{"formula": "hexagonal Sc₅ZrZn₃", "sg": "No. 193", "xc": "r²SCAN", "number of electrons in occupied 3d states per Sc atom": 2.0, "occupied Sc 3d band center relative to the Fermi level [eV]": -1.11, "number of electrons in occupied 4d states per Zr atom": 3.4, "occupied Zr 4d band center relative to the Fermi level [eV]": -1.21, "number of electrons in occupied 3d states per Zn atom": 9.9, "occupied Zn 3d band center relative to the Fermi level [eV]": -6.91}
{"formula": "GdLuO3", "sg": "Pnma", "xc": "r²SCAN", "number of electrons in occupied 5d states per Gd atom": 1.2, "Gd 5d-band center vs. VBM (occupied states) [eV]": -2.47, "number of electrons in occupied 4f states per Gd atom": 7.1, "Gd 4f-band center vs. VBM (occupied states) [eV]": -2.71, "number of electrons in occupied 5d states per Lu atom": 1.2, "Lu 5d-band center vs. VBM (occupied states) [eV]": -2.62}
{"formula": "C13H18N2O", "sg": "P21", "xc": "r2SCAN+rVV10", "number of electrons in occupied 2p states per C atom": 2.9, "C 2p-band center vs. VBM (occupied states) [eV]": -4.89, "number of electrons in occupied 1s states per H atom": 0.7, "H 1s-band center vs. VBM (occupied states) [eV]": -5.46, "number of electrons in occupied 2p states per O atom": 4.7, "O 2p-band center vs. VBM (occupied states) [eV]": -3.07}
{"formula": "cubic HfPtCuZn", "sg": "No. 216", "xc": "r²SCAN", "number of electrons in occupied 5d states per Hf atom": 3.4, "occupied Hf 5d band center relative to the Fermi level [eV]": -3.00, "number of electrons in occupied 5d states per Pt atom": 9.0, "occupied Pt 5d band center relative to the Fermi level [eV]": -4.00, "number of electrons in occupied 3d states per Cu atom": 9.7, "occupied Cu 3d band center relative to the Fermi level [eV]": -3.36}
{"formula": "LaPt2CuGa2", "sg": "Cmmm", "xc": "r²SCAN", "number of electrons in occupied 5d states per La atom": 2.1, "occupied La 5d band center relative to the Fermi level [eV]": -2.94, "number of electrons in occupied 4f states per La atom": 0.2, "occupied La 4f band center relative to the Fermi level [eV]": -2.36, "number of electrons in occupied 5d states per Pt atom": 8.9, "occupied Pt 5d band center relative to the Fermi level [eV]": -3.77}
{"formula": "C32H26N2O12", "sg": "P-1", "xc": "r2SCAN+rVV10", "number of electrons in occupied 2p states per C atom": 2.5, "C 2p-band center vs. VBM (occupied states) [eV]": -5.64, "number of electrons in occupied 1s states per H atom": 0.6, "H 1s-band center vs. VBM (occupied states) [eV]": -6.24, "number of electrons in occupied 2p states per O atom": 4.4, "O 2p-band center vs. VBM (occupied states) [eV]": -4.65}
{"formula": "PbCdAs2O7", "sg": "P-1", "xc": "r²SCAN", "number of electrons in occupied 4s states per As atom": 0.5, "As 4s-band center vs. VBM (occupied states) [eV]": -8.61, "number of electrons in occupied 4p states per As atom": 1.2, "As 4p-band center vs. VBM (occupied states) [eV]": -4.77, "number of electrons in occupied 2p states per O atom": 5.0, "O 2p-band center vs. VBM (occupied states) [eV]": -2.50}
{"formula": "tetragonal La₈CuMn₇O₂₄", "sg": "No. 123", "xc": "r2SCAN+U", "number of electrons in occupied 5d states per La atom": 1.1, "occupied La 5d band center relative to the Fermi level [eV]": -4.91, "number of electrons in occupied 4f states per La atom": 0.2, "occupied La 4f band center relative to the Fermi level [eV]": -3.90, "number of electrons in occupied 3d states per Cu atom": 9.3, "occupied Cu 3d band center relative to the Fermi level [eV]": -3.71}
{"formula": "triclinic C₈H₇IO₂Ru", "sg": "No. 2", "xc": "r2SCAN+rVV10", "number of electrons in occupied 4d states per Ru atom": 6.9, "Ru 4d-band center vs. VBM (occupied states) [eV]": -2.74, "number of electrons in occupied 1s states per H atom": 0.6, "H 1s-band center vs. VBM (occupied states) [eV]": -5.98, "number of electrons in occupied 2p states per C atom": 2.7, "C 2p-band center vs. VBM (occupied states) [eV]": -5.39}
{"formula": "monoclinic Sc₃Zn₇Ga₄", "sg": "No. 12", "xc": "r²SCAN", "number of electrons in occupied 3d states per Sc atom": 2.1, "occupied Sc 3d band center relative to the Fermi level [eV]": -1.93, "number of electrons in occupied 3d states per Zn atom": 9.9, "occupied Zn 3d band center relative to the Fermi level [eV]": -7.84, "number of electrons in occupied 4s states per Ga atom": 1.4, "occupied Ga 4s band center relative to the Fermi level [eV]": -7.02}
{"formula": "orthorhombic Sc₃Ir₆Si₅", "sg": "No. 59", "xc": "r²SCAN", "number of electrons in occupied 3d states per Sc atom": 1.9, "occupied Sc 3d band center relative to the Fermi level [eV]": -2.74, "number of electrons in occupied 5d states per Ir atom": 8.1, "occupied Ir 5d band center relative to the Fermi level [eV]": -3.68, "number of electrons in occupied 3p states per Si atom": 2.9, "occupied Si 3p band center relative to the Fermi level [eV]": -4.73}
{"formula": "rhombohedral Cd₃IO₆", "sg": "No. 148", "xc": "r²SCAN", "number of electrons in occupied 4d states per Cd atom": 9.9, "Cd 4d-band center vs. VBM (occupied states) [eV]": -7.60, "number of electrons in occupied 5p states per I atom": 1.8, "I 5p-band center vs. VBM (occupied states) [eV]": -7.06, "number of electrons in occupied 2p states per O atom": 5.1, "O 2p-band center vs. VBM (occupied states) [eV]": -3.63}